Relaxed structures from a DFT study of Al on Si's site next to B on Si's site in SiC (P63mc)

They can include metastable forms and reference structures, such as a clean host or a free molecule. Learned potentials proposed many of the starting structures, and made any amorphous part.

A periodic cell (AlBC200Si198, charge -1, net moment 1 μB), relaxed in HSE06:
400
Lattice="15.3638 0 0 -7.6819 13.3055 0 0 0 20.1123" pbc="T T T"
Si 0 0 0.001
Si 3.072 0 0.002
Si 6.144 0 0.001
Si 9.218 0 0
Si 12.291 0 0
Si -1.537 2.661 0
Si 1.537 2.66 0.003
Si 4.608 2.66 0.003
Si 7.681 2.661 0
Si 10.754 2.662 -0.001
Si -3.073 5.323 0
Si -0.001 5.323 0.001
Si 3.072 5.322 0.001
Si 6.145 5.323 0.001
Si 9.218 5.323 0
Si -4.61 7.984 0.002
Si -1.537 7.985 0.002
Si 1.536 7.983 0
Si 4.609 7.983 0
Si 7.682 7.985 0.002
Si -6.145 10.645 0.002
Si -3.074 10.645 0.002
Si -0.002 10.644 0.002
Si 3.072 10.644 0
Si 6.146 10.644 0.002
C 0 -0.001 1.885
C 6.144 -0.001 1.885
C 9.218 0 1.884
C 12.29 0 1.884
C -1.537 2.661 1.885
C 1.538 2.659 1.889
C 4.607 2.659 1.889
C 7.681 2.661 1.885
C 10.754 2.661 1.885
C -3.073 5.323 1.885
C 0 5.323 1.886
C 3.072 5.322 1.886
C 6.145 5.323 1.886
C 9.218 5.323 1.885
C -4.61 7.985 1.886
C -1.537 7.986 1.888
C 1.536 7.983 1.886
C 4.609 7.983 1.886
C 7.682 7.986 1.888
C -6.145 10.645 1.885
C -3.075 10.645 1.885
C -0.003 10.643 1.887
C 3.072 10.644 1.885
C 6.147 10.643 1.887
C -4.61 13.304 1.884
Si 0 1.773 2.517
Si 3.072 1.765 2.527
Si 6.145 1.773 2.517
Si 9.218 1.774 2.515
Si 12.291 1.774 2.515
Si -1.537 4.435 2.516
Si 1.536 4.433 2.517
Si 4.608 4.433 2.517
Si 7.682 4.435 2.516
Si 10.754 4.436 2.515
Si -3.074 7.098 2.517
Si -0.002 7.097 2.517
Si 3.072 7.096 2.516
Si 6.146 7.097 2.517
Si 9.218 7.098 2.517
Si -4.61 9.76 2.521
Si -1.543 9.761 2.525
Si 1.534 9.758 2.517
Si 4.61 9.758 2.517
Si 7.687 9.761 2.525
Si -6.143 12.418 2.522
Si -3.076 12.418 2.522
Si -0.001 12.418 2.515
Si 3.072 12.418 2.515
Si 6.146 12.418 2.515
C -0.002 1.773 4.405
C 3.072 1.758 4.42
C 6.146 1.773 4.405
C 9.218 1.774 4.405
C 12.29 1.774 4.405
C -1.538 4.435 4.406
C 1.536 4.433 4.406
C 4.609 4.433 4.406
C 7.682 4.435 4.406
C 10.754 4.436 4.406
C -3.074 7.097 4.406
C -0.003 7.098 4.408
C 3.072 7.095 4.407
C 6.147 7.098 4.408
C 9.219 7.097 4.406
C -4.61 9.76 4.406
C -1.548 9.764 4.417
C 1.534 9.757 4.407
C 4.611 9.757 4.407
C 7.692 9.764 4.417
C -6.145 12.419 4.406
C -3.074 12.419 4.406
C 0.001 12.418 4.402
C 3.072 12.418 4.404
C 6.143 12.418 4.402
Si -1.535 2.66 5.029
Si 1.539 2.653 5.031
Si 4.606 2.653 5.031
Si 7.68 2.659 5.029
Si 10.754 2.661 5.028
Si -3.073 5.324 5.028
Si 0 5.322 5.029
Si 3.072 5.319 5.029
Si 6.145 5.322 5.029
Si 9.218 5.324 5.028
Si -4.61 7.99 5.029
Si -1.541 7.99 5.031
Si 1.535 7.983 5.029
Si 4.61 7.983 5.029
Si 7.686 7.99 5.031
Si -0.007 10.645 5.031
Si 3.072 10.644 5.028
Si 6.152 10.645 5.031
Si -7.681 13.302 5.027
Si -1.538 13.302 5.027
Si 1.535 13.304 5.027
Si 4.61 13.304 5.027
Si -6.127 10.658 5.065
Si -3.093 10.658 5.065
Si -4.61 13.279 5.075
C 9.219 -0.001 6.911
C 12.289 -0.001 6.911
C 1.541 2.645 6.909
C 4.603 2.645 6.909
C 7.682 2.66 6.913
C 10.754 2.662 6.913
C 13.826 2.66 6.913
C -3.074 5.324 6.913
C -0.002 5.322 6.913
C 3.072 5.317 6.914
C 6.146 5.322 6.913
C 9.219 5.324 6.913
C -4.61 7.985 6.911
C -1.547 7.997 6.915
C 1.534 7.983 6.914
C 4.61 7.983 6.914
C 7.692 7.997 6.915
C -0.016 10.646 6.914
C 3.072 10.644 6.913
C 6.16 10.646 6.914
C -6.056 10.698 6.945
C -3.163 10.698 6.945
C -1.529 13.302 6.902
C 7.674 13.302 6.902
C -4.61 13.197 6.963
Si 1.543 0.846 7.545
Si 4.602 0.846 7.545
Si 7.679 0.882 7.542
Si 10.754 0.885 7.541
Si 13.829 0.882 7.542
Si 0.004 3.539 7.542
Si 3.072 3.533 7.54
Si 6.14 3.539 7.542
Si 9.217 3.549 7.541
Si 12.292 3.549 7.541
Si -1.541 6.218 7.54
Si 1.536 6.207 7.541
Si 4.609 6.207 7.541
Si 7.686 6.218 7.54
Si 10.754 6.218 7.54
Si -3.095 8.911 7.535
Si -0.007 8.875 7.539
Si 3.072 8.87 7.541
Si 6.151 8.875 7.539
Si 9.24 8.911 7.535
B -4.61 11.484 7.539
Si -1.58 11.533 7.534
Si 1.528 11.531 7.54
Si 4.617 11.531 7.54
Si 7.724 11.533 7.534
C -4.61 11.384 9.221
C 1.453 0.915 9.399
C 4.691 0.915 9.399
C 7.702 0.888 9.434
C 10.754 0.889 9.433
C 13.806 0.888 9.434
C 3.072 3.541 9.432
C -0.008 3.559 9.433
C 6.152 3.559 9.433
C 9.22 3.553 9.433
C 12.289 3.553 9.433
C -1.539 6.215 9.432
C 1.537 6.209 9.434
C 4.608 6.209 9.434
C 7.684 6.215 9.432
C 10.754 6.215 9.433
C -3.072 8.867 9.428
C 0.002 8.872 9.433
C 3.072 8.87 9.433
C 6.143 8.872 9.433
C 9.216 8.867 9.428
C -1.526 11.539 9.428
C 1.539 11.532 9.433
C 4.606 11.532 9.433
C 7.67 11.539 9.428
Al 3.072 0.014 10.027
Si 6.156 0.011 10.047
Si 15.352 0.011 10.047
Si 1.528 2.651 10.045
Si 4.617 2.65 10.045
Si 0 10.649 10.05
Si 6.145 10.649 10.05
Si -6.15 10.662 10.021
Si -3.07 10.662 10.021
Si 9.224 0.002 10.053
Si 12.285 0.002 10.053
Si 7.684 2.662 10.052
Si 10.754 2.663 10.052
Si 13.825 2.662 10.052
Si -3.074 5.327 10.053
Si -0.002 5.326 10.053
Si 3.072 5.314 10.052
Si 6.146 5.326 10.053
Si 9.219 5.327 10.053
Si -4.61 7.992 10.052
Si -1.534 7.989 10.052
Si 1.536 7.983 10.052
Si 4.608 7.983 10.052
Si 7.679 7.989 10.052
Si 3.072 10.645 10.052
C 6.148 0.001 11.941
C 9.22 0 11.942
C 12.288 0 11.942
C 15.36 0.001 11.941
C -1.538 2.663 11.941
C 1.536 2.658 11.938
C 4.609 2.658 11.938
C 7.682 2.663 11.941
C 10.754 2.663 11.941
C -3.073 5.325 11.94
C -0.001 5.324 11.941
C 3.072 5.32 11.94
C 6.145 5.324 11.941
C 9.218 5.325 11.94
C -4.61 7.987 11.939
C -1.537 7.986 11.939
C 1.536 7.983 11.94
C 4.608 7.983 11.94
C 7.681 7.986 11.939
C 0 10.646 11.939
C 3.072 10.645 11.941
C 6.144 10.646 11.939
C -6.141 10.654 11.921
C -3.079 10.654 11.921
C -4.61 13.292 12.005
Si 0.001 1.772 12.567
Si 3.072 1.759 12.568
Si 6.144 1.772 12.567
Si 9.217 1.775 12.568
Si 12.291 1.775 12.568
Si -1.537 4.436 12.567
Si 1.536 4.43 12.566
Si 4.608 4.43 12.566
Si 7.681 4.436 12.567
Si 10.754 4.437 12.568
Si -3.074 7.1 12.566
Si -0.001 7.098 12.568
Si 3.072 7.094 12.567
Si 6.145 7.098 12.568
Si 9.218 7.1 12.566
Si -4.61 9.767 12.556
Si -1.543 9.765 12.558
Si 1.535 9.758 12.567
Si 4.61 9.758 12.567
Si 7.687 9.765 12.558
Si -6.14 12.425 12.572
Si -3.079 12.425 12.572
Si -0.002 12.421 12.567
Si 3.072 12.419 12.57
Si 6.147 12.421 12.567
C -0.001 1.774 14.463
C 3.072 1.78 14.468
C 6.145 1.774 14.463
C 9.218 1.775 14.462
C 12.29 1.775 14.462
C -1.537 4.436 14.461
C 1.535 4.436 14.461
C 4.609 4.436 14.461
C 7.682 4.436 14.461
C 10.754 4.437 14.461
C -3.074 7.098 14.46
C -0.001 7.097 14.461
C 3.072 7.096 14.461
C 6.145 7.097 14.461
C 9.218 7.098 14.46
C -4.61 9.762 14.455
C -1.539 9.759 14.455
C 1.536 9.758 14.461
C 4.609 9.758 14.461
C 7.683 9.759 14.455
C -6.155 12.415 14.471
C -3.065 12.415 14.471
C 0.001 12.419 14.462
C 3.072 12.419 14.463
C 6.143 12.419 14.462
Si 3.072 -0.001 15.076
Si 6.146 -0.001 15.084
Si 9.218 0 15.082
Si 12.291 0 15.082
Si 15.362 -0.001 15.084
Si -1.536 2.661 15.082
Si 1.537 2.661 15.083
Si 4.608 2.661 15.083
Si 7.68 2.661 15.082
Si 10.754 2.662 15.082
Si -3.073 5.324 15.081
Si 0 5.323 15.081
Si 3.072 5.321 15.081
Si 6.145 5.323 15.081
Si 9.218 5.324 15.081
Si -4.61 7.988 15.078
Si -1.538 7.986 15.079
Si 1.536 7.984 15.081
Si 4.609 7.984 15.081
Si 7.682 7.986 15.079
Si -6.147 10.646 15.082
Si -3.073 10.646 15.082
Si -0.002 10.645 15.079
Si 3.072 10.645 15.082
Si 6.146 10.645 15.079
C -0.002 0.001 16.972
C 3.072 0 16.968
C 6.147 0.001 16.972
C 9.218 0.001 16.97
C 12.29 0.001 16.97
C -1.537 2.662 16.97
C 1.535 2.662 16.971
C 4.61 2.662 16.971
C 7.682 2.662 16.97
C 10.754 2.662 16.969
C -3.073 5.323 16.969
C -0.001 5.323 16.969
C 3.072 5.322 16.969
C 6.145 5.323 16.969
C 9.218 5.323 16.969
C -4.61 7.985 16.967
C -1.537 7.984 16.967
C 1.536 7.984 16.969
C 4.609 7.984 16.969
C 7.682 7.984 16.967
C -6.146 10.643 16.97
C -3.073 10.643 16.97
C -0.001 10.644 16.968
C 3.072 10.644 16.969
C 6.146 10.644 16.968
Si 1.536 0.887 17.598
Si 4.608 0.887 17.598
Si 7.681 0.888 17.599
Si 10.754 0.888 17.598
Si 13.827 0.888 17.599
Si 0 3.548 17.599
Si 3.072 3.548 17.599
Si 6.145 3.548 17.599
Si 9.218 3.549 17.598
Si 12.291 3.549 17.598
Si -1.537 6.211 17.598
Si 1.536 6.209 17.598
Si 4.608 6.209 17.598
Si 7.681 6.211 17.598
Si 10.754 6.211 17.597
Si -3.074 8.871 17.599
Si -0.001 8.871 17.597
Si 3.072 8.87 17.598
Si 6.145 8.871 17.597
Si 9.218 8.871 17.599
Si -4.61 11.532 17.598
Si -1.538 11.532 17.598
Si 1.535 11.532 17.598
Si 4.609 11.532 17.598
Si 7.682 11.532 17.598
C 1.536 0.887 19.491
C 4.608 0.887 19.491
C 7.682 0.888 19.491
C 10.754 0.888 19.49
C 13.827 0.888 19.491
C 0 3.548 19.492
C 3.072 3.548 19.491
C 6.145 3.548 19.492
C 9.218 3.549 19.49
C 12.291 3.549 19.49
C -1.537 6.21 19.49
C 1.536 6.209 19.49
C 4.609 6.209 19.49
C 7.681 6.21 19.49
C 10.754 6.21 19.489
C -3.073 8.87 19.49
C -0.001 8.87 19.49
C 3.072 8.87 19.49
C 6.145 8.87 19.49
C 9.218 8.87 19.491
C -4.61 11.531 19.49
C -1.537 11.531 19.49
C 1.535 11.531 19.49
C 4.609 11.531 19.49
C 7.681 11.531 19.49

A periodic cell (AlBC200Si198, charge -2), relaxed in HSE06:
400
Lattice="15.3638 0 0 -7.6819 13.3055 0 0 0 20.1123" pbc="T T T"
Si 3.073 0.002 0.004
Si 6.144 0.004 0.02
Si 15.355 0 0.007
Si 7.688 2.647 0.013
Si 1.535 2.661 0.002
Si 4.609 2.659 0.004
Si 10.757 2.653 0.006
Si 13.823 2.654 0.006
Si -3.072 5.32 0.002
Si 0 5.323 0.002
Si 3.072 5.324 0.004
Si 6.146 5.32 0.004
Si 9.219 5.318 0.003
Si -4.608 7.984 0.003
Si -1.532 7.984 0.002
Si 1.538 7.991 0.008
Si 4.604 7.992 0.008
Si 7.68 7.984 0.002
Si -6.146 10.647 0.003
Si -3.067 10.648 0.006
Si 0.005 10.637 0.017
Si 6.139 10.649 0.006
Si 4.588 13.296 0.047
Si 3.068 10.673 0.052
Si 1.572 13.297 0.067
C 6.087 0.036 1.863
C 7.696 2.642 1.891
C 13.818 2.649 1.888
C 1.532 2.661 1.887
C 4.603 2.674 1.888
C 10.764 2.676 1.885
C -3.074 5.322 1.886
C -0.001 5.322 1.886
C 3.073 5.326 1.888
C 6.148 5.323 1.888
C 9.219 5.322 1.887
C -1.545 7.971 1.886
C 1.55 7.988 1.889
C 4.605 8 1.89
C 7.681 7.984 1.886
C 10.753 7.983 1.887
C -3.072 10.644 1.888
C -0.002 10.562 1.857
C 6.146 10.644 1.886
C 9.216 10.643 1.887
C 3.073 10.759 1.927
C -4.627 13.304 1.887
C 1.72 13.284 1.906
C 4.531 13.251 1.926
C 7.664 13.302 1.889
Si 9.259 1.716 2.502
Si 12.268 1.731 2.508
Si -0.009 1.769 2.511
Si 3.072 1.773 2.511
Si 6.143 1.76 2.505
Si -1.541 4.427 2.512
Si 1.536 4.436 2.512
Si 4.607 4.437 2.513
Si 7.688 4.418 2.513
Si 10.758 4.429 2.512
Si -3.072 7.093 2.513
Si 0.006 7.106 2.51
Si 3.073 7.104 2.511
Si 6.14 7.104 2.513
Si 9.217 7.095 2.513
Si -4.605 9.762 2.513
Si -1.518 9.756 2.505
Si 1.549 9.799 2.502
Si 4.577 9.804 2.509
Si 7.674 9.762 2.513
Si -6.159 12.421 2.512
Si -3.064 12.432 2.506
Al 0.055 12.423 2.513
B 3.082 12.439 2.497
Si 6.099 12.421 2.51
C 3.073 12.423 4.288
C -0.001 1.774 4.405
C 3.072 1.775 4.406
C 6.144 1.773 4.406
C 9.223 1.774 4.404
C 12.29 1.775 4.404
C -1.537 4.435 4.406
C 1.536 4.436 4.406
C 4.608 4.436 4.407
C 7.682 4.434 4.406
C 10.755 4.436 4.407
C -3.073 7.096 4.407
C 0.001 7.097 4.405
C 3.072 7.098 4.406
C 6.144 7.097 4.406
C 9.218 7.096 4.407
C -4.61 9.758 4.407
C -1.535 9.757 4.406
C 1.533 9.761 4.404
C 4.61 9.76 4.404
C 7.681 9.758 4.406
C -6.148 12.419 4.407
C -3.073 12.421 4.407
C 6.144 12.417 4.405
C -0.001 12.418 4.496
Si 1.535 2.66 5.022
Si 4.614 2.657 5.022
Si 7.689 2.65 5.014
Si 10.751 2.653 5.019
Si 13.82 2.656 5.019
Si -0.001 5.325 5.022
Si 3.073 5.326 5.023
Si 6.147 5.322 5.022
Si 9.218 5.319 5.022
Si 12.29 5.321 5.023
Si -4.609 7.984 5.023
Si -1.535 7.99 5.022
Si 1.536 7.998 5.018
Si 4.607 7.993 5.018
Si 7.68 7.985 5.023
Si -6.147 10.645 5.022
Si -3.067 10.648 5.018
Si 6.139 10.648 5.019
Si 0.003 10.661 5.028
Si 3.068 10.683 4.976
Si -4.606 13.303 5.022
Si -1.52 13.297 5.03
Si 1.553 13.283 4.989
Si 4.575 13.289 4.981
Si 7.674 13.302 5.02
C -0.001 0 6.911
C 3.071 0.001 6.914
C 6.137 0.005 6.927
C 9.232 0.002 6.909
C -1.537 2.661 6.911
C 1.536 2.662 6.912
C 4.608 2.662 6.914
C 7.683 2.66 6.91
C 10.756 2.662 6.913
C -3.073 5.322 6.913
C 0 5.323 6.912
C 3.072 5.323 6.913
C 6.145 5.322 6.912
C 9.218 5.322 6.913
C -4.609 7.984 6.913
C -1.536 7.982 6.914
C 1.536 7.984 6.911
C 4.609 7.985 6.91
C 7.682 7.984 6.913
C -6.146 10.645 6.913
C -3.073 10.645 6.913
C -0.001 10.635 6.927
C 6.145 10.645 6.912
C 3.072 10.653 6.892
C 4.604 13.304 6.895
Si 1.534 0.886 7.537
Si 4.609 0.888 7.544
Si 7.689 0.881 7.529
Si 10.756 0.883 7.533
Si 13.819 0.883 7.527
Si -0.002 3.547 7.537
Si 3.073 3.549 7.538
Si 6.148 3.545 7.536
Si 9.219 3.544 7.536
Si 12.289 3.546 7.537
Si -1.537 6.21 7.538
Si 1.537 6.213 7.537
Si 4.609 6.212 7.536
Si 7.682 6.209 7.538
Si 10.754 6.209 7.538
Si -3.071 8.872 7.538
Si 0.001 8.871 7.543
Si 3.071 8.882 7.526
Si 6.143 8.873 7.536
Si 9.218 8.871 7.538
Si -4.608 11.532 7.537
Si -1.533 11.533 7.539
Si 1.538 11.536 7.529
Si 4.602 11.535 7.526
Si 7.679 11.532 7.536
C 1.535 0.888 9.433
C 4.606 0.889 9.439
C 7.684 0.887 9.431
C 10.757 0.889 9.434
C 13.826 0.887 9.428
C 0 3.548 9.432
C 3.072 3.549 9.434
C 6.145 3.548 9.433
C 9.218 3.548 9.433
C 12.291 3.549 9.433
C -1.537 6.209 9.434
C 1.536 6.21 9.433
C 4.609 6.21 9.432
C 7.682 6.21 9.433
C 10.754 6.209 9.434
C -3.073 8.871 9.434
C 0 8.867 9.438
C 3.072 8.873 9.427
C 6.145 8.871 9.432
C 9.218 8.871 9.433
C -4.609 11.532 9.434
C -1.537 11.531 9.437
C 1.537 11.532 9.432
C 4.608 11.532 9.428
C 7.682 11.532 9.432
Si 9.22 0 10.049
Si 4.607 7.986 10.05
Si 3.072 10.647 10.049
Si 6.143 10.646 10.05
Si 3.072 0.001 10.055
Si 6.147 0.001 10.051
Si 12.29 0 10.05
Si 15.361 0.001 10.05
Si 1.536 2.661 10.052
Si 4.609 2.662 10.054
Si 7.683 2.659 10.051
Si 10.755 2.66 10.052
Si 13.826 2.66 10.05
Si -3.073 5.322 10.053
Si 0 5.323 10.052
Si 3.072 5.323 10.052
Si 6.145 5.322 10.052
Si 9.218 5.321 10.053
Si -4.609 7.984 10.053
Si -1.536 7.983 10.055
Si 1.538 7.985 10.052
Si 7.681 7.984 10.053
Si -6.146 10.646 10.053
Si -3.072 10.646 10.054
Si 0.002 10.645 10.051
C -0.001 0 11.939
C 3.072 0 11.943
C 6.146 0.001 11.941
C 9.219 0 11.94
C 12.291 0 11.94
C -1.536 2.661 11.939
C 1.536 2.661 11.941
C 4.609 2.662 11.942
C 7.682 2.661 11.94
C 10.754 2.662 11.941
C -3.073 5.322 11.941
C 0 5.322 11.941
C 3.073 5.323 11.941
C 6.146 5.323 11.941
C 9.218 5.322 11.941
C -4.61 7.984 11.941
C -1.537 7.983 11.942
C 1.538 7.984 11.941
C 4.609 7.984 11.939
C 7.681 7.984 11.941
C -6.146 10.645 11.941
C -3.073 10.645 11.942
C 0 10.645 11.941
C 3.073 10.645 11.939
C 6.145 10.645 11.939
Si -0.001 1.774 12.57
Si 3.073 1.774 12.571
Si 6.146 1.774 12.571
Si 9.218 1.773 12.571
Si 12.291 1.773 12.57
Si -1.537 4.435 12.57
Si 1.537 4.436 12.57
Si 4.609 4.436 12.571
Si 7.682 4.434 12.571
Si 10.754 4.435 12.57
Si -3.073 7.096 12.57
Si 0.001 7.097 12.57
Si 3.073 7.097 12.57
Si 6.144 7.097 12.57
Si 9.218 7.096 12.57
Si -4.609 9.758 12.571
Si -1.536 9.759 12.571
Si 1.537 9.759 12.57
Si 4.608 9.758 12.57
Si 7.681 9.758 12.57
Si -6.147 12.419 12.571
Si -3.072 12.419 12.572
Si 0.001 12.419 12.571
Si 3.072 12.419 12.57
Si 6.145 12.419 12.57
C 0 1.774 14.462
C 3.073 1.775 14.462
C 6.146 1.774 14.463
C 9.218 1.774 14.462
C 12.291 1.774 14.461
C -1.536 4.435 14.462
C 1.537 4.435 14.462
C 4.609 4.436 14.462
C 7.682 4.434 14.464
C 10.754 4.436 14.461
C -3.074 7.096 14.461
C 0.001 7.097 14.462
C 3.074 7.097 14.462
C 6.145 7.097 14.463
C 9.218 7.096 14.462
C -4.609 9.758 14.462
C -1.536 9.758 14.462
C 1.537 9.758 14.462
C 4.609 9.758 14.462
C 7.681 9.758 14.462
C -6.147 12.419 14.462
C -3.072 12.419 14.463
C 0 12.419 14.462
C 3.073 12.419 14.461
C 6.146 12.418 14.461
Si 3.072 0 15.086
Si 6.148 0 15.091
Si 9.219 0 15.091
Si 12.291 -0.001 15.087
Si 15.362 0 15.088
Si 1.536 2.661 15.086
Si 4.61 2.662 15.086
Si 7.683 2.659 15.091
Si 10.754 2.661 15.086
Si 13.827 2.66 15.088
Si -3.073 5.322 15.086
Si 0 5.323 15.086
Si 3.073 5.323 15.087
Si 6.146 5.322 15.088
Si 9.218 5.322 15.087
Si -4.609 7.984 15.086
Si -1.537 7.984 15.085
Si 1.538 7.985 15.087
Si 4.608 7.985 15.089
Si 7.681 7.984 15.086
Si -6.146 10.645 15.086
Si -3.072 10.645 15.087
Si 0.001 10.646 15.09
Si 3.072 10.646 15.09
Si 6.144 10.645 15.088
C 3.071 0 16.968
C 6.148 0.001 16.974
C 9.221 -0.001 16.97
C 15.361 0.001 16.972
C 1.536 2.661 16.97
C 4.609 2.663 16.968
C 7.683 2.657 16.975
C 10.755 2.662 16.967
C 13.827 2.659 16.972
C -3.073 5.322 16.969
C 0 5.322 16.97
C 3.073 5.323 16.97
C 6.145 5.322 16.972
C 9.218 5.322 16.97
C -4.609 7.983 16.97
C -1.538 7.982 16.966
C 1.54 7.984 16.969
C 4.607 7.985 16.974
C 7.681 7.983 16.971
C -6.146 10.645 16.97
C -3.072 10.645 16.97
C 0.001 10.645 16.97
C 3.073 10.647 16.97
C 6.144 10.645 16.971
C 4.61 13.304 16.966
Si 1.535 0.886 17.603
Si 4.609 0.888 17.602
Si 7.69 0.881 17.622
Si 10.758 0.885 17.607
Si 13.821 0.883 17.612
Si -0.002 3.547 17.603
Si 3.073 3.548 17.602
Si 6.148 3.545 17.606
Si 9.219 3.545 17.605
Si 12.29 3.547 17.603
Si -1.537 6.21 17.601
Si 1.537 6.212 17.604
Si 4.609 6.211 17.605
Si 7.682 6.209 17.603
Si 10.755 6.209 17.602
Si -3.071 8.871 17.603
Si 0.001 8.869 17.601
Si 3.072 8.879 17.615
Si 6.144 8.872 17.604
Si 9.218 8.871 17.602
Si -4.608 11.532 17.603
Si -1.534 11.532 17.61
Si 1.538 11.534 17.617
Si 4.606 11.534 17.611
Si 7.68 11.532 17.604
C 1.532 0.887 19.492
C 4.603 0.891 19.48
C 7.696 0.877 19.51
C 10.765 0.89 19.479
C 13.818 0.881 19.502
C -0.002 3.547 19.492
C 3.072 3.55 19.491
C 6.148 3.546 19.494
C 9.22 3.547 19.492
C 12.292 3.549 19.489
C -1.537 6.208 19.489
C 1.537 6.211 19.492
C 4.61 6.212 19.494
C 7.682 6.209 19.492
C 10.755 6.209 19.491
C -3.073 8.87 19.491
C 0 8.862 19.477
C 3.073 8.884 19.504
C 6.146 8.871 19.492
C 9.218 8.87 19.491
C -4.61 11.532 19.491
C -1.536 11.531 19.492
C 1.537 11.533 19.495
C 4.608 11.533 19.493
C 7.681 11.531 19.492
